compound; system; method; remark; stable charge state at the a-InGaZn₄O₇ VBM [e]; stable charge q with the Fermi energy at the amorphous InGaZn₄O₇ conduction-band edge [e]
Zn-on-Hf substitutional defect near the amorphous HfO₂/amorphous InGaZn₄O₇ heterointerface; 5.9 Å into the amorphous HfO2 from interface 1, at a site bonded to 6 O; TASK; "one site in one model; shallow levels aren't counted; includes a wider rearrangement of the stack"; 0.00; -2